Relaxed structures from a DFT study of these cases:
- cleavage on the (11-20) plane of MoP (P-6m2); WC-type structure
- the (11-20) surface of MoP (P-6m2); WC-type structure, cut between atomic planes 1.62 Å apart, with Mo and P outermost on both sides

They can include metastable forms, forms that only their symmetry keeps from distorting, and reference structures, such as a clean host or a free molecule. Many lattices were held, and may come from another functional. Learned potentials proposed many of the starting structures, and made any amorphous part.

A slab (10 Mo and 10 P atoms), relaxed in r2SCAN with the first 4 atoms held:
20
Lattice="3.1816 0 0 0 5.6036 0 0 0 27.1" pbc="T T F"
P 1.591 0.934 12.72
Mo 0 2.802 12.72
Mo 0 0 14.338
P 1.591 3.736 14.338
P 1.591 0.837 6.124
Mo 0 2.644 6.492
P 1.591 3.759 7.841
Mo 0 0.031 7.881
P 1.591 0.942 9.479
Mo 0 2.805 9.469
Mo 0 0.002 11.098
P 1.591 3.73 11.093
P 1.591 0.928 15.965
Mo 0 2.804 15.961
Mo 0 0.003 17.59
P 1.591 3.743 17.579
P 1.591 0.958 19.218
Mo 0 2.832 19.178
Mo 0 5.445 20.567
P 1.591 3.639 20.934

A slab (10 Mo and 10 P atoms), relaxed in r2SCAN with the first 6 atoms held:
20
Lattice="3.1816 0 0 0 5.6036 0 0 0 28.7" pbc="T T F"
P 1.591 0.934 12.72
Mo 0 2.802 12.72
Mo 0 0 14.338
P 1.591 3.736 14.338
P 1.591 0.934 15.956
Mo 0 2.802 15.956
Mo 0 2.029 6.656
P 1.591 3.631 7.653
Mo 0 0.086 7.879
Mo 0 2.78 9.449
P 1.591 0.91 9.498
P 1.591 3.717 11.072
Mo 0 5.577 11.135
P 1.591 3.74 17.573
Mo 0 5.598 17.569
P 1.591 0.905 19.181
Mo 0 2.785 19.172
Mo 0 0.064 20.796
P 1.591 3.593 20.899
P 1.591 1.566 21.99

A slab (10 Mo and 10 P atoms, net moment 3.8 μB), relaxed in r2SCAN with the first 4 atoms held:
20
Lattice="3.1816 0 0 0 5.6036 0 0 0 27.1" pbc="T T F"
P 1.591 0.934 12.721
Mo 0 2.802 12.721
Mo 0 0 14.338
P 1.591 3.736 14.338
P 1.591 0.81 6.1
Mo 0 2.623 6.478
Mo 0 0.006 7.872
P 1.591 3.767 7.859
P 1.591 0.944 9.478
Mo 0 2.813 9.474
Mo 0 0 11.097
P 1.591 3.732 11.096
P 1.591 0.93 15.963
Mo 0 2.802 15.962
Mo 0 0.012 17.585
P 1.591 3.746 17.581
P 1.591 0.966 19.2
Mo 0 2.808 19.188
Mo 0 5.425 20.581
P 1.591 3.611 20.959

A slab (20 Mo and 20 P atoms, net moment 7.6 μB), relaxed in r2SCAN with the first 8 atoms held:
40
Lattice="3.1816 0 0 0 11.2072 0 0 0 27.1" pbc="T T F"
P 1.591 0.934 12.72
Mo 0 2.802 12.72
P 1.591 6.538 12.72
Mo 0 8.405 12.72
Mo 0 0 14.338
P 1.591 3.736 14.338
Mo 0 5.604 14.338
P 1.591 9.339 14.338
P 1.591 0.814 6.105
P 1.591 6.418 6.105
Mo 0 2.627 6.477
Mo 0 8.231 6.477
Mo 0 0.008 7.873
P 1.591 3.769 7.86
Mo 0 5.611 7.873
P 1.591 9.372 7.86
P 1.591 0.945 9.479
Mo 0 2.814 9.474
P 1.591 6.549 9.479
Mo 0 8.418 9.474
Mo 0 0.001 11.097
P 1.591 3.733 11.097
Mo 0 5.605 11.097
P 1.591 9.336 11.097
P 1.591 0.931 15.962
Mo 0 2.803 15.962
P 1.591 6.535 15.962
Mo 0 8.406 15.962
Mo 0 0.012 17.585
P 1.591 3.747 17.58
Mo 0 5.616 17.585
P 1.591 9.351 17.58
P 1.591 0.967 19.199
Mo 0 2.81 19.186
P 1.591 6.57 19.199
Mo 0 8.413 19.186
Mo 0 5.429 20.581
Mo 0 11.033 20.581
P 1.591 3.616 20.954
P 1.591 9.219 20.954

A slab (20 Mo and 20 P atoms), relaxed in r2SCAN with the first 8 atoms held:
40
Lattice="3.1816 0 0 0 11.2072 0 0 0 27.1" pbc="T T F"
P 1.59 0.934 12.72
Mo 3.18 2.802 12.72
P 1.59 6.538 12.72
Mo 3.18 8.405 12.72
Mo 3.18 0 14.338
P 1.59 3.736 14.338
Mo 3.18 5.604 14.338
P 1.59 9.339 14.338
P 3.18 5.651 5.703
P 1.59 1.218 6.144
Mo 3.18 3.04 6.367
Mo 1.59 7.157 6.825
P 1.59 9.432 7.62
Mo 3.18 0.137 7.783
P 1.59 3.638 7.959
Mo 3.18 5.465 8.122
Mo 3.18 8.463 9.368
P 1.59 0.882 9.467
Mo 3.18 2.744 9.541
P 1.59 6.586 9.519
P 1.59 3.733 11.122
Mo 3.18 5.609 11.138
P 1.59 9.329 11.053
Mo 3.18 11.183 11.097
P 1.59 6.536 15.937
Mo 3.18 8.41 15.916
P 1.59 0.923 16.006
Mo 3.18 2.777 15.969
Mo 3.18 5.548 17.517
P 1.59 9.388 17.539
P 1.59 3.687 17.592
Mo 3.18 0.058 17.693
Mo 3.18 8.266 18.936
P 1.59 6.441 19.099
Mo 3.18 2.94 19.272
P 1.59 1.03 19.44
Mo 1.59 9.963 20.23
Mo 3.18 5.848 20.694
P 1.59 4.026 20.912
P 3.18 8.454 21.352
